Ca2CuGe2 in C2/m was studied in DFT-r2SCAN, where its density of states within about 0.2 eV of the Fermi level equals 0.311 states/eV per atom, its shear modulus (Hill average) equals 44.32 GPa, its Young's modulus (Hill average) equals 106.8 GPa, its Poisson's ratio (Hill average) equals 0.205, its longitudinal speed of sound in a polycrystal equals 5.141 km/s and its transverse speed of sound in a polycrystal equals 3.131 km/s.
S_Sb (site 1 of 6) in monoclinic In3Ga4AsSb6 in No. 8 (1/18 substitution) was studied in DFT-PBEsol (remark: doubtful), where its substitution energy equals -0.75 eV.
Within r2SCAN+SOC, tetragonal Rb2RuCl4Br2 in No. 139 is found to have a net moment of 0.22 μB per atom.
Mn2SnF6 in P-31m was studied in DFT-PBEsol, where its bulk modulus equals 67 GPa.
Within r2SCAN+D3(BJ), P_Te (next to 1 Cd and 3 Hg) in rhombohedral Cd3HgS2Te2 in No. 160 (1/8 substitution) (remark: doubtful: it includes the strain energy of another functional's geometry) is found to have a substitution energy of 0.86 eV.
Sr2Ca4La in P3m1 was studied in DFT-r2SCAN, where its volume equals 45.8 Å³ per atom.
The (010) facet of orthorhombic CoPt5 in No. 65 (17.4 Å thin film) was studied in DFT-r2SCAN, where its mean distance to the nearest neighbour equals 2.688 Å, its distance between the film's outermost nuclei equals 15.44 Å and its shortest distance between two atoms equals 2.639 Å.
Cd substituting for Cu in 2H-CuAlO2 in P63/mmc (1 in 8) was studied in DFT-r2SCAN, where its lattice constant a equals 2.850 Å, its lattice constant c equals 11.53 Å, its mean distance from the doped site to its 2 nearest neighbours equals 2.122 Å and its change in volume per atom equals 2.407 %.
Within DFT-HSE06, Pt_Ir (next to 12 Ir) in hexagonal RuIr3 in No. 187 (1/27 substitution) is found to have a density of states within about 0.4 eV of the Fermi level of 0.813 states/eV per atom.
The (100) surface of YbAu2Si2 in I4/mmm (8.5 Å film) was studied in DFT-PBEsol, where its work function equals 4.34 eV.
Within PET-OMat-S (machine-learned potential), neutral Zn_i in trigonal Cd3Zn5S4Se4 in No. 156 (48-atom host supercell, chemical potentials taken from the elemental phases) is found to have a defect formation energy of 1.65 eV.
The (10-10) facet of rhombohedral Mg4Au3In in No. 166 (6.8 Å thin film) was studied in SG4 (remark: doubtful: it includes the strain energy of another functional's geometry), where its surface energy equals 1.00 J/m².
A 2D form of rhombohedral MgGa2Te4 in No. 166 (1L nanosheet) was studied in HSE06+D3, where its ionization potential equals 4.91 eV.
YZrGe in P4/nmm was studied in PET-MAD-S 1.6 (machine-learned potential), where its elastic constant C44 equals 49.81 GPa, its Poisson's ratio (Hill average) equals 0.257, its longitudinal speed of sound in a polycrystal equals 4.758 km/s, its transverse speed of sound in a polycrystal equals 2.720 km/s and its elastic Debye temperature equals 314.8 K.
Within DFT-r2SCAN, Zr_Fe in rhombohedral bismuth ferrite in No. 161 (1/8 substitution) is found to have a net spin moment of the cell of 4 μB and a largest spin moment on one atom of 3.885 μB.
Ta_Sn in monoclinic Hf2SnGeO8 in No. 6 (1/4 substitution) was studied in HSE12s, where its calculated widest gap near the Fermi level equals 3.638 eV, its calculated gap between filled and empty levels equals 1.066 eV, its net spin moment of the cell equals 1 μB and its largest spin moment on one atom equals 0.462 μB.
The (010) surface of Ti3Mo5 in C2/m (9.0 Å film) was studied in DFT-r2SCAN, where its surface energy equals 2.49 J/m².
tetragonal Mn3Ni in No. 139 was studied in OFR2 (remark: doubtful), where its density of states within about 0.2 eV of the Fermi level equals 1.086 states/eV per atom, its mean Fermi velocity equals 2.799 10⁵ m/s, its spin polarisation near the Fermi level equals 21.20 % and its largest spin moment on one atom equals 2.086 μB.
Within vdW-DF-cx, Ag_Pt in hexagonal PdPtSn in No. 189 (1/9 substitution) is found to have a density of states within about 0.4 eV of the Fermi level of 0.251 states/eV per atom.
Se_Te (3-fold site) in trigonal Cr4VTe8 in No. 164 (1/16 substitution) was studied in PBEsol+DMFT, where its largest lasting moment of a d shell in the paramagnet equals 3.479 μB and its largest instantaneous moment of a d shell equals 3.704 μB.
The (100) facet of tetragonal Sc2In3 in No. 83 (10.6 Å thin film) was studied in DFT-r2SCAN, where its work function equals 3.85 eV.
monoclinic disodium cyanamide (Na2CN2) in No. 12 was studied in DFT-PBEsol, where its volume equals 12.8 Å³ per atom.
tetragonal Yb2H2BrCl in No. 99 was studied in RS-DDH (remark: 4f levels left out), where its calculated band gap equals 5.74 eV.
Within HISS, Sb substituting for Bi (site 2 of 2) in Ge2Bi2Te5 in R3m (1 in 8) is found to have a calculated widest gap near the Fermi level of 0.503 eV and a calculated gap between filled and empty levels of 0.503 eV.